crystal; case; method; remark; initial-state O 1s binding-energy shift (relative to its element's mean in the defect-free film) [eV]; initial-state O 1s binding-energy shift (relative to the same atom without the defect) [eV]
amorphous InGaZnO₄; "O atom (bonded to 1 In, 1 Ga and 1 Zn; 3.66 Å from the defect) (the higher in shift of 2 such) at interstitial H (charge +1; as a hydroxyl; nearest metals Ga at 2.5 Å, Zn at 2.5 Å, Zn at 2.7 Å, Ga at 2.7 Å and Ga at 2.8 Å)"; r2SCAN meta-GGA; "not checked against measurements; a learned potential made the glass; includes a lasting rearrangement of the glass; without the cell's charged background, about 0.2 eV higher per unit of positive charge; with the core hole its sign may differ"; 0.01; 0.15